DFT results

compound	case	theory	spin-state splitting Eel(septet) − Eel(quintet) [eV]
gaseous Mn(EtCp)(OH)⁻	quintet, anion of: (ethylcyclopentadienyl)(hydroxo)manganese	PBE0-D3(BJ)//ωB97X-D3(BJ)	0.17